Crystal, System, Method, Remark, Result
GaN, "germanium–hydrogen complex (Ge_Ga–H_i), net spin moment: 1 μB for charge +1, 0 μB for charge 0, metastable defect configuration for charge 0", DD-r²SCAN, one charge is never the lowest (negative U); the pair isn't bound at some charges; such values missed their lab check, "E(q = +1, Req of q = 0) − E(q = +1, Req of q = +1) 0.86 eV; SHR in charge state +1, from the geometry of charge state 0 22; ħω_eff, charge state q = +1, along the +1/0 configuration coordinate 35 meV; E(q = 0, Req of q = +1) − E(q = 0, Req of q = 0) 0.85 eV; SHR in charge state 0, from the geometry of charge state +1 21; ħω_eff, charge state q = 0, along the +1/0 configuration coordinate 36 meV"
self-supporting (112)-cut sheet of tetragonal anatase (I41/amd) TiO2 made up of 6 layers of cations, 1 HF adsorbed on each surface per 29 Å² cell, r²SCAN+rVV10, not checked against measurements, "effective co-ordination number of cation layer 1, counting inwards from each face and averaging the two 4.8; effective co-ordination number of cation layer 2, counting inwards from each face and averaging the two 5.9; effective co-ordination number of cation layer 3, counting inwards from each face and averaging the two 6.0"
"substrate-free HfO2 film with a thickness of 8 cation layers, cut parallel to the (011) plane of the polar Pca21 crystal", "polar c axis, 37 Å² surface cell with 4 H2O adsorbed per face and 1 H⁺ moved from the P+ face to the P− face", one-shot HSE06 on r²SCAN+rVV10 orbitals and geometries, not checked against measurements; some molecules are loosely bound and turn easily; sensitive to the arrangement of H; the k-mesh can miss a band edge, bulk-based EA of the positively polarized surface 1.60 eV; electron affinity from the bulk CBM at the negative polar surface 0.02 eV
a-InGaZnO4 at a low density of 5.53 g/cm³, "In atom (neighbours O at 2.13, 2.13, 2.17, 2.19, 2.24 and 2.25 Å; nearest metal Ga at 3.10 Å; 5.23 Å from the defect) at an O vacancy (charge +1; the missing O was bonded to 1 In, 1 Ga and 1 Zn; nearest metals In at 2.3 Å, Zn at 2.3 Å, Ga at 2.6 Å, Zn at 3.2 Å and Zn at 3.4 Å)", LAK on r²SCAN geometries, not checked against measurements; a learned potential made the glass; it may ionize in a larger cell; the isotropic part lacks core polarization, ¹¹⁵In isotropic hyperfine coupling constant 79.2 MHz; ¹¹⁵In HFCC (smallest-magnitude principal component) 78.4 MHz; principal hyperfine parameter Aii of ¹¹⁵In (second largest in magnitude) 79.2 MHz; ¹¹⁵In HFCC (largest-magnitude principal component) 80.1 MHz
gas-phase dissociative electron attachment e⁻ + ScCl2(NEtMe) → ScCl(NEtMe) + Cl⁻, -, ωB97M-V//ωB97X-D3(BJ), not checked against measurements, minimum energy thermochemically required for the reaction at 0 K 1.73 eV
a-SiO2 with OH coverage of 4.1 nm⁻², "Cl atom (in BCl; bonded to B) of the adsorbed product of the step O-H* + O-BCl2* → (O)2BCl* + HCl (earlier: BCl3 binds at O-H and loses Cl as HCl), adsorbed at a surface density of 0.69 × 10¹⁴ per cm²", PBEsol ΔSCF on r²SCAN+rVV10 geometries, "its lab check passed, but had no case like this; one small patch, and a learned potential made the glass; the surface is metastable, as it has a lower form; the product may have lower forms", "Cl 2p3/2 binding energy (referenced to the vacuum level of the adsorbate-free surface, calibrated to one measured line) 205.76 eV"
aqueous [Sn(NH3)(OH)4(H2O)] complex, "distorted octahedral coordination, spin singlet", ωB97M-V/SMD//B3LYP-D4 with no outer waters, -, IAO charge on Sn 1.94 e; intrinsic atomic orbital charge on the ammonia ligand 0.27 e; net charge on the water ligand from IAO population analysis 0.16 e; mean q_IAO per OH ligand -0.59 e; highest IAO charge on any H atom 0.436 e
amorphous oxide with a metal composition of In:Ga:Zn = 2:1:1, "In atom (bonded to 5 O; 3.36 Å from the defect) at interstitial H (charge +1; as a hydroxyl; nearest metals Zn at 2.3 Å, In at 2.6 Å, In at 2.7 Å, In at 2.9 Å and In at 2.9 Å)", r²SCAN, "such values missed their lab check, which had only other elements; a learned potential made the glass; the sign means little, as η is near 1", C_Q(¹¹⁵In) -152 MHz; electric field gradient asymmetry parameter 0.96